{"formula": "C30H28N2O14Zn3", "sg": "P-1", "xc": "HSE06 hybrid DFT", "calculated E_g [eV]": 3.52}
{"formula": "Ba2YCr3O8", "sg": "P4/mmm", "xc": "r2SCAN+U", "calculated E_g [eV]": 0.00}
{"formula": "Ba₄Te₂SeS", "sg": "P2/m, No. 10", "xc": "HSE06 hybrid DFT", "calculated E_g [eV]": 2.35}
{"formula": "CaMgAu₄Sn₂", "sg": "R3̄m, No. 166", "xc": "HSE06 hybrid DFT", "calculated E_g [eV]": 0.00}
{"formula": "Ba₂CeBe₂P₄", "sg": "C2/m, No. 12", "xc": "r2SCAN meta-GGA", "calculated E_g [eV]": 0.79}
{"formula": "Na₁₇Ba₁₄CaN₆", "sg": "P1̄, No. 2", "xc": "r2SCAN meta-GGA", "calculated E_g [eV]": 0.00}
{"formula": "SrMgSi2P4", "sg": "I-4", "xc": "HSE06 hybrid DFT", "calculated E_g [eV]": 1.80}
{"formula": "SrAu₂In₃", "sg": "C2/m, No. 12", "xc": "r2SCAN meta-GGA", "calculated E_g [eV]": 0.00}
{"formula": "dicobalt diphosphate (Co₂P₂O₇)", "sg": "P1̄, No. 2", "xc": "GW (G0W0@r2SCAN)", "calculated E_g [eV]": 4.77}
{"formula": "ZnNiO₂", "sg": "R3̄m, No. 166", "xc": "r2SCAN+U", "calculated E_g [eV]": 2.27}
{"formula": "CuPdO2", "sg": "Pmna", "xc": "HSE06 hybrid DFT", "calculated E_g [eV]": 2.92}
{"formula": "LiRhPdSi", "sg": "F4̄3m, No. 216", "xc": "HSE06 hybrid DFT", "calculated E_g [eV]": 0.00}
{"formula": "AuSbTeO₆", "sg": "P3̄1c, No. 163", "xc": "HSE06 hybrid DFT", "calculated E_g [eV]": 0.48}
{"formula": "La2Au3Ga5", "sg": "Ibam", "xc": "r2SCAN meta-GGA", "calculated E_g [eV]": 0.00}
{"formula": "Ba2As2O5", "sg": "P21/c", "xc": "HSE06 hybrid DFT", "calculated E_g [eV]": 4.12}
{"formula": "MgGa₅", "sg": "P6̄2m, No. 189", "xc": "r2SCAN meta-GGA", "calculated E_g [eV]": 0.00}